DFT results

Crystal & Space group & System & Method & Remark & Defect formation energy [eV] \\
\hline
Ba3SnS4 & Pmm2 & neutral S-on-Sn antisite, 32-atom cell, from the pure elements & r2SCAN+SOC & - & 0.13 \\
ordered Sn$_{0.25}$Si$_{0.25}$Ge$_{0.5}$ & #156 & neutral Ge vacancy (next to 1 Si and 3 Sn), relative to the pure elements, supercell of 32 atoms & MACE-MPA-0 (machine-learned potential) & - & 0.83 \\
Cd$_4$Hg$_3$S$_6$Se & #160 & neutral Se antisite on the S site (site 1 of 6), relative to the pure elements, supercell of 42 atoms & DFT (PBEsol) & - & 0.16 \\
YAg$_9$Bi$_2$ & #2 & neutral Ag vacancy (site 3 of 3), relative to the pure elements, supercell of 36 atoms & vdW-DF2 & doubtful: it includes the strain energy of another functional's geometry & -0.47 \\
V$_{11}$Mo & #71 & neutral vanadium vacancy (site 1 of 5), Mo-rich limit, 24-atom supercell & r2SCAN meta-GGA & - & 2.90 \\
Ti$_7$Co$_6$ & #166 & neutral Ti vacancy (6-fold site), Co-rich limit, 52-atom supercell & HSE06 hybrid DFT & doubtful: it includes the strain energy of another functional's geometry & 2.59 \\
Ga$_3$Al$_3$AsSb$_5$ & #156 & neutral Ga antisite on the Sb site (site 1 of 5), relative to the pure elements, supercell of 36 atoms & HSE06 hybrid DFT & doubtful: it includes the strain energy of another functional's geometry & 1.93 \\
Ti$_3$Pt$_3$Ge$_2$Si & #44 & neutral Ge antisite on the Ti site (site 1 of 2), relative to the pure elements, supercell of 36 atoms & r2SCAN meta-GGA & - & 2.64 \\
ordered Sn$_{0.5}$Si$_{2.5}$Ge$_2$C & #1 & neutral Ge vacancy (site 2 of 4), relative to the pure elements, supercell of 24 atoms & DFT-LDA & doubtful: it includes the strain energy of another functional's geometry & -0.30 \\
ScNi8Au3 & R3m & neutral Ni vacancy (site 2 of 4), 36-atom cell, from the pure elements & r2SCAN+rVV10 & doubtful: it includes the strain energy of another functional's geometry & 1.16 \\
YSc$_4$AlN$_6$ & #25 & neutral Y vacancy, relative to the pure elements, supercell of 48 atoms & DFT (PBEsol) & doubtful & 8.27 \\
Ba3In2O5Cl2 & I4/mmm & neutral Cl vacancy, 24-atom cell, from the pure elements & r2SCAN+D3(BJ)-ATM & - & 4.61 \\
Ga3AlP2As2 & Amm2 & neutral As interstitial, 32-atom cell, from the pure elements & DFT (PBEsol) & - & 3.13 \\
Ta$_6$W$_5$Ru & #71 & neutral H interstitial, relative to the pure elements, supercell of 24 atoms & DFT-LDA & doubtful: it includes the strain energy of another functional's geometry & -0.34 \\
TaFeAs & #62 & neutral Fe vacancy, relative to the pure elements, supercell of 24 atoms & DFT (PBEsol) & - & 0.87 \\
W$_2$MoSe$_2$Te$_4$ & #156 & neutral W vacancy (next to 6 Se), relative to the pure elements, supercell of 36 atoms & rev-vdW-DF2 & - & 4.19 \\
Y2ZrInO & P4/mmm & neutral Zr vacancy, 30-atom cell, from the pure elements & OFR2 & doubtful: it includes the strain energy of another functional's geometry & 0.45 \\
NbRhPtPd & #119 & neutral Rh antisite on the Nb site, relative to the pure elements, supercell of 32 atoms & PET-OMat-S (machine-learned potential) & - & 2.00 \\
AuGaTe$_2$ & #1 & neutral Te vacancy (site 4 of 4), relative to the pure elements, supercell of 32 atoms & r2SCAN+D3(BJ) & - & 1.44 \\
Mg$_2$Ga$_2$S$_5$ & #164 & neutral H interstitial, relative to the pure elements, supercell of 36 atoms & rVV10 & - & 1.49 \\
MgY$_2$ZrO$_6$ & #14 & neutral O vacancy (site 2 of 3), relative to the pure elements, supercell of 40 atoms & HSE06 hybrid DFT & doubtful: it includes the strain energy of another functional's geometry & 6.66 \\
Cs$_2$MnSe$_2$ & #72 & neutral Se interstitial, relative to the pure elements, supercell of 30 atoms & r2SCAN meta-GGA & not the ground state & 0.43 \\
Sc$_3$Ni$_8$Sn & #8 & neutral Sc antisite on the Ni site (site 2 of 4), relative to the pure elements, supercell of 36 atoms & vdW-DF-C09 & doubtful: it includes the strain energy of another functional's geometry & 1.10 \\
Ta$_2$W$_3$S$_5$Se$_5$ & #8 & neutral W interstitial, relative to the pure elements, supercell of 30 atoms & rVV10 & - & 1.87 \\
Hf3ZrSe7Te & P3m1 & neutral Hf vacancy (site 2 of 3), 36-atom cell, from the pure elements & HSE06+D3(BJ) & doubtful: it includes the strain energy of another functional's geometry & 9.24 \\
BaNi$_3$Zn$_2$ & #191 & neutral Ba vacancy, relative to the pure elements, supercell of 36 atoms & r2SCAN meta-GGA & - & 1.26 \\
MgIrZn$_2$O$_6$ & #146 & neutral H interstitial, relative to the pure elements, supercell of 40 atoms & HSE06 hybrid DFT & doubtful: it includes the strain energy of another functional's geometry & -2.04 \\
SrCa$_2$ZnN & #123 & neutral N interstitial, relative to the pure elements, supercell of 30 atoms & r2SCAN+SOC & - & -1.45 \\
CaYPd$_6$ & #187 & neutral Pd vacancy (site 1 of 2), relative to the pure elements, supercell of 24 atoms & SCAN+rVV10 & doubtful: it includes the strain energy of another functional's geometry & 1.23 \\
CsAgZrF$_6$ & #149 & neutral Ar interstitial, relative to the pure elements, supercell of 27 atoms & MS-B86bl & doubtful: it includes the strain energy of another functional's geometry & 0.77 \\
Fe$_3$CoSi$_4$ & #146 & neutral C interstitial, relative to the pure elements, supercell of 32 atoms & SevenNet-l3i5 (machine-learned potential) & - & 2.41 \\
LaCuCdAs$_2$ & #156 & neutral Cd antisite on the Cu site, relative to the pure elements, supercell of 45 atoms & DFT (PBEsol) & doubtful & 0.01 \\